* BiSbSe3 [Cc]: rSCAN (remark: doubtful: it includes the strain energy of another functional's geometry) E_form -0.3 eV per atom
* orthorhombic CoB (cobalt boride) [Pnma], (0 0 1) facet, 7.8 Å slab: PBEsol WF 5.2 eV